Computed values

## mono-Cl-terminated Si(100)-(2×1) (one Cl bonded to each dimer atom), etch step (*Ge)(*Si)(*SiCl)SiCl + HCl(g) → (*Ge)(*Si)SiCl2 + *SiHCl (HCl breaking the Si-Si dimer bond; Ge in place of one of the site's Si neighbours), 1.18 nm² surface cell
r2SCAN+rVV10 results
ZPVE correction to the activation barrier from the adsorbed state: -0.04 eV
ΔZPE‡ (separated reactants → TS): -0.02 eV
ΔZPE_ads (before reaction): 0.02 eV
ΔE_ZPE for the reaction, from isolated reactants to product: 0.07 eV

## gas-phase dissociative ionization e⁻ + Nb(OMe)2 → Nb(OMe)⁺ + OCH3 + 2 e⁻
PBE0-D3(BJ)//ωB97X-D3(BJ) results
remark: not checked against measurements
0 K thermochemical limit for the reaction: 11.16 eV

## amorphous SiO2, reaction Si-O + H2 → Si-H + H-O of one molecule with one Si-O bond, at one 1.63 Å bond picked as typical, with the attacked Si bonded to 4 O, and the leaving O to 2 Si at an angle of 142° to the bond
PBE0-D3(BJ) on r2SCAN+rVV10 geometries results
remark: a learned potential made the glass
calculated HOMO–LUMO gap at Γ of the initial molecule-free cell: 8.30 eV
calculated cell bandgap at the Γ point with the molecule adjacent, prior to reaction: 8.36 eV
calculated Eg(Γ) at the transition state: 7.01 eV
calculated cell bandgap at the Γ point after the reaction: 7.97 eV

## the reaction Me-amd* + CH3OH* → HMe-amd* + CH3O* on Ru(10-11), HMe-amd: N,N'-dimethylacetamidine, Me-amd: N,N'-dimethylacetamidinate
RPBE//rev-vdW-DF2 results
activation barrier with respect to the separately adsorbed reactants: 0.57 eV